* Ba2LaRuO6 in P-1, -0.5% biaxial strain in the (100) plane: MACE-MPA-0+D3(BJ) (machine-learned potential) (remark: not the ground state) frequency of the lowest Γ-point optical mode (negative values denote imaginary frequencies) 47.86 1/cm